Calculated properties

MnIr3 (space group I4/mmm)
functional: DFT (r2SCAN)
unscreened plasma frequency: 5.25 eV
Fermi-surface rms average of v_F: 4.13 ×10⁵ m/s
product of electrical resistivity ρ and carrier mean free path λ: 8.23 ×10⁻¹⁶ Ω m²
minimum unscreened plasma frequency: 3.64 eV
maximum plasma energy ħω_p: 5.89 eV
best-axis ρλ: 6.74 ×10⁻¹⁶ Ω m²

NiSn8Y4 (space group Pmm2)
functional: DFT (r2SCAN)
tin 5p occupation number per atom: 2.7
normalized first moment of the occupied Sn 5p projected density of states about E_F: -2.76 eV

Li2Mg[B6O7(OH)6]2·2H2O (space group P-1)
functional: r2SCAN+rVV10
mean Bader charge on lithium atoms: 0.91 e
mean Bader charge on magnesium atoms: 1.77 e
mean Bader charge on hydrogen atoms: 0.63 e
mean Bader charge on boron atoms: 2.43 e
mean Bader charge on oxygen atoms: -1.53 e

L10 FePt (space group P4/mmm)
functional: DFT (r2SCAN)
ρλ figure of merit along the worst transport axis: 9.73 ×10⁻¹⁶ Ω m²
transport spin polarization P_t: 33 %

CuOZr6 (space group P-1)
functional: DFT (r2SCAN)
bare intraband plasma frequency ħω_p: 2.72 eV
lowest principal unscreened plasma frequency: 2.19 eV
energy of the lowest plasmon mode: 15.67 eV
solar energy absorption of an opaque layer: 42 %
daylight transmission at 10 nm thickness: 21 %
hyperbolic bandwidth: 0.00 eV

InIr2Zr (space group Pmmm)
functional: DFT (r2SCAN)
ΔH_f: -0.7 eV atom⁻¹

LaY2Cu (space group P4mm)
functional: DFT (r2SCAN)
partial DOS of La 5d states at E_F per eV and La atom: 1.36
partial DOS of La 4f states at E_F per eV and La atom: 0.12
partial DOS of Y 4d states at E_F per eV and Y atom: 0.68
partial DOS of Cu 3d states at E_F per eV and Cu atom: 0.12

Sr3YAg4 (space group P4/mmm)
functional: DFT (r2SCAN)
dip position in the reflection spectrum: 620 nm
reflectance at the dip: 34 %

MgZn2-type Ru2Y
functional: DFT (r2SCAN)
imaginary part of the dielectric constant due to interband transitions at 0.5 eV: 69
imaginary part of the dielectric constant due to interband transitions at 0.75 eV: 66
imaginary part of the dielectric constant due to interband transitions at 1 eV: 51
imaginary part of the dielectric constant due to interband transitions at 1.25 eV: 44
imaginary part of the dielectric constant due to interband transitions at 1.5 eV: 42
imaginary part of the dielectric constant due to interband transitions at 2 eV: 34

Hf3Pt4 (space group R-3)
functional: DFT (r2SCAN)
V/N: 18 A^3/atom

As2Mn2Yb (space group P-3m1)
functional: DFT (r2SCAN)
V/N: 21 A^3/atom

FLaSe2 (space group Pm)
functional: r2SCAN+rVV10
V/N: 25 A^3/atom

Ga2InSrZn (space group Imm2)
functional: DFT (r2SCAN)
ΔH_f: -0.4 eV atom⁻¹

AlCu2Ni4 (space group P21/m)
functional: DFT (r2SCAN)
unscreened plasma frequency: 3.07 eV
Fermi-surface rms average of v_F: 2.25 ×10⁵ m/s
product of electrical resistivity ρ and carrier mean free path λ: 13.6 ×10⁻¹⁶ Ω m²
minimum unscreened plasma frequency: 2.95 eV
maximum plasma energy ħω_p: 3.25 eV
best-axis ρλ: 12.1 ×10⁻¹⁶ Ω m²

Sc8Ge3PS4 (space group R-3m)
functional: DFT (r2SCAN)
scandium 3d occupation number per atom: 1.8
normalized first moment of the occupied Sc 3d projected density of states about E_F: -2.85 eV
germanium 4s occupation number per atom: 1.4
normalized first moment of the occupied Ge 4s projected density of states about E_F: -8.49 eV
germanium 4p occupation number per atom: 3.3
normalized first moment of the occupied Ge 4p projected density of states about E_F: -1.95 eV

Nb4NiP (space group P4/mcc)
functional: DFT (r2SCAN)
V/N: 16 A^3/atom

C4H6K2MoO11 (space group P21)
functional: r2SCAN+SOC
VB spin splitting: 0.00 meV
CB spin splitting: 3 meV

Sc3Se (space group Cmcm)
functional: DFT (r2SCAN)
unscreened plasma frequency: 2.28 eV
Fermi-surface rms average of v_F: 2.48 ×10⁵ m/s
product of electrical resistivity ρ and carrier mean free path λ: 24.5 ×10⁻¹⁶ Ω m²
minimum unscreened plasma frequency: 0.99 eV
maximum plasma energy ħω_p: 2.97 eV
best-axis ρλ: 15.2 ×10⁻¹⁶ Ω m²

Pd2PtSn4 (space group C2/m)
functional: DFT (r2SCAN)
bare intraband plasma frequency ħω_p: 5.26 eV
lowest principal unscreened plasma frequency: 4.10 eV
energy of the lowest plasmon mode: 14.59 eV
−Re(ε)/Im(ε) at a wavelength of 633 nm: 0.31
solar energy absorption of an opaque layer: 34 %
daylight transmission at 10 nm thickness: 23 %

Sb2SeTe2 (space group R3m)
functional: r2SCAN+rVV10 shifted to the HSE06 gap
calculated absorption onset relative to the band gap: 0.07 eV
lowest photon energy with direct absorption coefficient α_dir ≥ 10 μm⁻¹: 1.00 eV
α_direct at λ = 589 nm: 100 per μm
theoretical maximum power conversion efficiency of a 0.5 μm thick solar cell from direct absorption: 20.1 %

InLaMnSe3 (space group Cmcm)
functional: hybrid DFT (HSE06)
calculated band-gap energy: 2.0 eV

CY3Zn (space group Pnma)
functional: DFT (r2SCAN)
absorption cross section per unit volume of a small sphere in water from 400 to 700 nm: 18 μm²/μm³
absorption cross section per unit volume of a small sphere in water from 700 to 1350 nm: 5.8 μm²/μm³

BaEu2O8V2 (space group R-3m)
functional: DFT (r2SCAN)
energy above hull (E_hull): 18 meV per atom
cohesive energy (E_coh): 6.07 eV atom⁻¹
mass density: 6.05 g/cm3

IrS8Sn3 (space group C2/m)
functional: r2SCAN+rVV10
mean Bader charge on tin atoms: 1.61 e
mean Bader charge on iridium atoms: 0.68 e
mean Bader charge on sulfur atoms: -0.69 e

Ag2CdCl6Cu (space group P1)
functional: DFT (r2SCAN)
hole effective mass m_h* at 12° to the [11−1] axis: 11 m_e
hole effective mass m_h* at 5° to the [011] axis: 14 m_e
hole effective mass m_h* at 20° to the [1−11] axis: 25 m_e

CoNi3Si4 (space group Pm)
functional: DFT (r2SCAN)
V/N: 12 A^3/atom

CuFe2Pd8 (space group C2/m)
functional: DFT (r2SCAN)
on-site magnetic moment m_Fe: 3.51 Bohr magnetons
on-site magnetic moment m_Cu: 0.05 Bohr magnetons

BaCoO8P2 (space group C2/m)
functional: r2SCAN+U
ΔH_f: -2.3 eV atom⁻¹

Au4Ga8SiSr (space group P4mm)
functional: DFT (r2SCAN)
absorption cross section per unit volume of a small sphere in water from 400 to 700 nm: 12 μm²/μm³
absorption cross section per unit volume of a small sphere in water from 700 to 1350 nm: 4.6 μm²/μm³

ScZr2TiO (space group P4/mmm)
functional: DFT (r2SCAN)
bare intraband plasma frequency ħω_p: 2.91 eV
lowest principal unscreened plasma frequency: 2.53 eV
energy of the lowest plasmon mode: 8.70 eV
−Re(ε)/Im(ε) at a wavelength of 633 nm: 0.08
solar energy absorption of an opaque layer: 41 %
daylight transmission at 10 nm thickness: 24 %

La4Ti3O12 (space group P-1)
functional: DFT (r2SCAN)
hole effective mass at 5° from the b axis: 2.3 m_e
hole effective mass at 4 degrees from the direction perpendicular to the bc plane: 4.6 m_e
hole effective mass along the c axis: 7.5 m_e

AuPd2Zn (space group Fm-3m)
functional: DFT (r2SCAN)
imaginary part of the dielectric constant due to interband transitions at 0.5 eV: 20
imaginary part of the dielectric constant due to interband transitions at 0.75 eV: 29
imaginary part of the dielectric constant due to interband transitions at 1 eV: 32
imaginary part of the dielectric constant due to interband transitions at 1.25 eV: 31
imaginary part of the dielectric constant due to interband transitions at 1.5 eV: 25
imaginary part of the dielectric constant due to interband transitions at 2 eV: 17